Calculated properties

| crystal | symmetry | system | theory | result |
|---|---|---|---|---|
| CrNbN2 | P4/mmm | +1.6% uniaxial strain along [001], other dimensions held | PBE | magnetic moment 0.6 μ_B/atom |
| PtCuAl2 | Cm | - | LAK | DOS near EF (about ±0.2 eV) 0.239 states/eV per atom; average Fermi velocity 8.234 10⁵ m/s |